At the r²SCAN+rVV10 level, C8H5Cl2NO in P21/c shows an electrons per atom (filled shells, C 2p) of 2.6, a band centre from the valence band top (filled shells, C 2p) of -5.10 eV, an electrons per atom (filled shells, H 1s) of 0.6, a band centre from the valence band top (filled shells, H 1s) of -6.13 eV, an electrons per atom (filled shells, O 2p) of 4.6 and a band centre from the valence band top (filled shells, O 2p) of -3.90 eV.
According to r²SCAN, BiPdSe in P213 has an electrons per atom (filled shells, Se 4p) of 4.5 and a band centre from the Fermi level (filled shells, Se 4p) of -3.45 eV.
At the r²SCAN level, La4RhGa12 in Im-3m shows an electrons per atom (filled shells, Ga 4s) of 1.1, a band centre from the Fermi level (filled shells, Ga 4s) of -5.83 eV, an electrons per atom (filled shells, Ga 4p) of 1.9 and a band centre from the Fermi level (filled shells, Ga 4p) of -2.87 eV.
At the r²SCAN+U level, AgMo3O4(PO4)3 in P-1 shows an electrons per atom (filled shells, O 2p) of 4.9 and a band centre from the valence band top (filled shells, O 2p) of -4.01 eV.
According to r²SCAN, B33 HfNi in Cmcm has an electrons per atom (filled shells, Hf 5d) of 3.1, a band centre from the Fermi level (filled shells, Hf 5d) of -2.46 eV, an electrons per atom (filled shells, Ni 3d) of 8.8 and a band centre from the Fermi level (filled shells, Ni 3d) of -2.49 eV.
According to r²SCAN+rVV10, KAgCu2Cl4 in I222 has an electrons per atom (filled shells, Cl 3p) of 5.6 and a band centre from the valence band top (filled shells, Cl 3p) of -4.22 eV.
According to r²SCAN, CaAlSiO4F in C2/c has an electrons per atom (filled shells, Al 3p) of 0.6, a band centre from the valence band top (filled shells, Al 3p) of -4.78 eV, an electrons per atom (filled shells, Si 3p) of 0.9, a band centre from the valence band top (filled shells, Si 3p) of -3.90 eV, an electrons per atom (filled shells, O 2p) of 5.2 and a band centre from the valence band top (filled shells, O 2p) of -2.26 eV.
At the r²SCAN+U+rVV10 level, TlZnCrCl6 in P312 shows an electrons per atom (filled shells, Tl 6s) of 2.0, a band centre from the valence band top (filled shells, Tl 6s) of -2.77 eV, an electrons per atom (filled shells, Tl 6p) of 0.7, an electrons per atom (filled shells, Zn 3d) of 10, a band centre from the valence band top (filled shells, Zn 3d) of -5.33 eV and an electrons per atom (filled shells, Cr 3d) of 4.4.
According to r²SCAN, Pd8Cu2Au3 in P2/m has an electrons per atom (filled shells, Pd 4d) of 9.4, a band centre from the Fermi level (filled shells, Pd 4d) of -2.16 eV, an electrons per atom (filled shells, Cu 3d) of 9.7, a band centre from the Fermi level (filled shells, Cu 3d) of -2.13 eV, an electrons per atom (filled shells, Au 5d) of 9.7 and a band centre from the Fermi level (filled shells, Au 5d) of -3.95 eV.
According to r²SCAN, Pt4CuGa in C2/m has an electrons per atom (filled shells, Pt 5d) of 9.0, a band centre from the Fermi level (filled shells, Pt 5d) of -3.30 eV, an electrons per atom (filled shells, Cu 3d) of 9.7, a band centre from the Fermi level (filled shells, Cu 3d) of -2.55 eV, an electrons per atom (filled shells, Ga 4s) of 1.1 and a band centre from the Fermi level (filled shells, Ga 4s) of -8.08 eV.
At the r²SCAN level, CaRu2GeSi in I4mm shows an electrons per atom (filled shells, Ru 4d) of 7.7, a band centre from the Fermi level (filled shells, Ru 4d) of -2.24 eV, an electrons per atom (filled shells, Ge 4s) of 1.4, a band centre from the Fermi level (filled shells, Ge 4s) of -9.16 eV, an electrons per atom (filled shells, Ge 4p) of 2.9 and a band centre from the Fermi level (filled shells, Ge 4p) of -3.35 eV.
At the r²SCAN+U+rVV10 level, Tl2Ni(H2P2O7)2·2H2O in P-1 shows an electrons per atom (filled shells, H 1s) of 0.4, a band centre from the valence band top (filled shells, H 1s) of -7.41 eV, an electrons per atom (filled shells, P 3p) of 1.1, a band centre from the valence band top (filled shells, P 3p) of -5.76 eV, an electrons per atom (filled shells, O 2p) of 5.0 and a band centre from the valence band top (filled shells, O 2p) of -3.44 eV.
At the r²SCAN level, PdAl2 in Pnma shows an electrons per atom (filled shells, Pd 4d) of 9.3, a band centre from the Fermi level (filled shells, Pd 4d) of -5.03 eV, an electrons per atom (filled shells, Al 3p) of 2.2 and a band centre from the Fermi level (filled shells, Al 3p) of -4.85 eV.
At the r²SCAN level, Pd8AuSi2 in Immm shows an electrons per atom (filled shells, Pd 4d) of 9.3, a band centre from the Fermi level (filled shells, Pd 4d) of -2.91 eV, an electrons per atom (filled shells, Au 5d) of 9.7, a band centre from the Fermi level (filled shells, Au 5d) of -4.26 eV, an electrons per atom (filled shells, Si 3p) of 2.6 and a band centre from the Fermi level (filled shells, Si 3p) of -4.50 eV.
At the r²SCAN level, InV3O9 in C2/c shows an electrons per atom (filled shells, O 2p) of 4.8 and a band centre from the valence band top (filled shells, O 2p) of -1.91 eV.
At the r²SCAN level, Nd3Cu4Ge4 in Immm shows an electrons per atom (filled shells, Nd 5d) of 2.3, a band centre from the Fermi level (filled shells, Nd 5d) of -2.48 eV, an electrons per atom (filled shells, Cu 3d) of 9.7, a band centre from the Fermi level (filled shells, Cu 3d) of -3.02 eV, an electrons per atom (filled shells, Ge 4s) of 1.4 and a band centre from the Fermi level (filled shells, Ge 4s) of -8.61 eV.
At the r²SCAN level, Ca3Pd4Sb4 in Immm shows an electrons per atom (filled shells, Pd 4d) of 9.4, a band centre from the Fermi level (filled shells, Pd 4d) of -3.03 eV, an electrons per atom (filled shells, Sb 5s) of 1.7, a band centre from the Fermi level (filled shells, Sb 5s) of -9.75 eV, an electrons per atom (filled shells, Sb 5p) of 4.0 and a band centre from the Fermi level (filled shells, Sb 5p) of -3.04 eV.
According to r²SCAN, CaP2O6 in Cc has an electrons per atom (filled shells, P 3p) of 1.1, a band centre from the valence band top (filled shells, P 3p) of -5.52 eV, an electrons per atom (filled shells, O 2p) of 5.1 and a band centre from the valence band top (filled shells, O 2p) of -2.62 eV.
According to r²SCAN+rVV10, Rb3BrF2 in Immm has an electrons per atom (filled shells, Rb 4p) of 6.0, a band centre from the valence band top (filled shells, Rb 4p) of -8.25 eV, an electrons per atom (filled shells, Br 4p) of 5.8, a band centre from the valence band top (filled shells, Br 4p) of -0.40 eV, an electrons per atom (filled shells, F 2p) of 5.9 and a band centre from the valence band top (filled shells, F 2p) of -0.98 eV.
According to r²SCAN+rVV10, Fe(C3H6O)2(SCN)2 in P-1 has an electrons per atom (filled shells, C 2p) of 2.6, a band centre from the valence band top (filled shells, C 2p) of -6.57 eV, an electrons per atom (filled shells, O 2p) of 4.6, a band centre from the valence band top (filled shells, O 2p) of -6.05 eV, an electrons per atom (filled shells, S 3p) of 4.3 and a band centre from the valence band top (filled shells, S 3p) of -3.70 eV.
At the r²SCAN level, Zr2CoNi in P-1 shows an electrons per atom (filled shells, Zr 4d) of 3.1, a band centre from the Fermi level (filled shells, Zr 4d) of -2.17 eV, an electrons per atom (filled shells, Co 3d) of 7.9, a band centre from the Fermi level (filled shells, Co 3d) of -1.65 eV, an electrons per atom (filled shells, Ni 3d) of 8.8 and a band centre from the Fermi level (filled shells, Ni 3d) of -2.28 eV.
According to r²SCAN, Ni2CoSe4 in C2/m has an electrons per atom (filled shells, Ni 3d) of 8.6, a band centre from the Fermi level (filled shells, Ni 3d) of -2.62 eV, an electrons per atom (filled shells, Co 3d) of 7.8, a band centre from the Fermi level (filled shells, Co 3d) of -2.02 eV, an electrons per atom (filled shells, Se 4p) of 4.5 and a band centre from the Fermi level (filled shells, Se 4p) of -4.08 eV.
At the r²SCAN+rVV10 level, C11H12OS2 in P-1 shows an electrons per atom (filled shells, C 2p) of 2.8, a band centre from the valence band top (filled shells, C 2p) of -4.84 eV, an electrons per atom (filled shells, H 1s) of 0.7, a band centre from the valence band top (filled shells, H 1s) of -5.65 eV, an electrons per atom (filled shells, O 2p) of 4.6 and a band centre from the valence band top (filled shells, O 2p) of -5.29 eV.
At the r²SCAN+rVV10 level, ZrGeF6 in Cmme shows an electrons per atom (filled shells, F 2p) of 5.5 and a band centre from the valence band top (filled shells, F 2p) of -3.54 eV.